First-principles data

1. YOI in P4/nmm: r²SCAN+D4 smallest energy separation to the next band among states near the valence band maximum 0.00 eV, mh* along the lightest direction 0.51 mₑ, largest principal effective mass of holes 3.67 mₑ, splitting between the top two valence bands at the VBM 0.25 eV, average in-plane hole effective mass 0.51 mₑ